Calculated properties

crystal  space group  system  theory  remark  result  experimental value
Cu₂InAlO₄  No. 164  Pb-for-Al substitution, 1 out of 4  PET-OMat-S (machine-learned potential)  -  energy of substitution 5.3 eV  -
ferroelectric lithium metaniobate(112̄0) surface  -  7.7 Å slab  DFT-PBEsol  -  theoretical band gap 2.9 eV  bulk LiNbO3 (R3c): band gap = 4.0 eV (approximate value)
FeMoSi2  P21  -  DFT-PBE  doubtful: it includes the strain energy of another functional's geometry  ΔHf -0.3 eV/atom  -
Sc₂AlN₃  -  (001)-oriented film, film thickness ~13 Å  DFT-PBE  -  cell parameter a 3.126 angstrom; average nearest-neighbor distance 2.075 angstrom; thickness excluding van der Waals radii 10.70 angstrom  -